Simulation summary

Formula	Symmetry	Theory	Result
RbAg2TeCl8	P-1	r2SCAN+rVV10	energy offset ΔE to the next same-spin valence band 0.02 eV
HfCo$_{8}$Zn$_{3}$	P3m1, No. 156	r2SCAN + SOC	Hf orbital moment for magnetization along the c axis -0.024 Bohr magnetons; orbital magnetic moment of hafnium with spins along the a axis -0.021 Bohr magnetons